{"formula": "SnClF", "sg": "Pnma", "xc": "DFT (r2SCAN)", "heat of formation [eV atom⁻¹]": -1.80}
{"formula": "RbTe", "sg": "Pbam", "xc": "hybrid DFT (HSE06)", "calculated smallest direct gap [eV]": 1.70}
{"formula": "Heusler Co2TiSn", "sg": "Fm-3m", "case": "transition: Curie", "xc": "PBE force theorem, Monte Carlo", "Curie temperature from the magnetic force theorem [K]": 401, "experiment": "Curie temperature 370 K (Heusler, L2_1)"}
{"formula": "BaWO3(TeO3)", "sg": "R3", "xc": "PBE0", "magnetization M [μB/atom]": 0.00}
{"formula": "HfCu", "sg": "Pm-3m", "xc": "DFT-PBE", "shear modulus G [GPa]": 34, "E [GPa]": 93}
{"formula": "Tl3ZnBr5", "sg": "I4/mcm", "xc": "r2SCAN+rVV10", "magnetization M [μB/atom]": 0.00}
{"formula": "CsSiBO4", "sg": "Pna21", "xc": "r2SCAN0", "magnetization M [μB/atom]": 0.00}
{"formula": "Rb3TeBr", "sg": "P4/nmm", "xc": "hybrid DFT (HSE06)", "calculated E_gap [eV]": 2.71}
{"formula": "KAl(CO3)(OH)2", "sg": "Cmcm", "xc": "DFT (r2SCAN)", "ion-clamped dielectric constant (r²SCAN)": 2.43}
{"formula": "Sc3Pd4", "sg": "R-3", "xc": "DFT (r2SCAN)", "heat of formation [eV atom⁻¹]": -0.92}
{"formula": "Ta3CN", "sg": "P63mc", "xc": "r2SCAN+rVV10", "crystal density [g/cm^3]": 15.27, "energy relative to competing phases [meV per atom]": 109, "E_coh [eV atom⁻¹]": 8.40, "total DOS at the Fermi energy [per eV per atom]": 0.14}
{"formula": "Na2ZnF4", "sg": "Fd-3m", "xc": "hybrid DFT (HSE06)", "calculated E_gap [eV]": 7.23}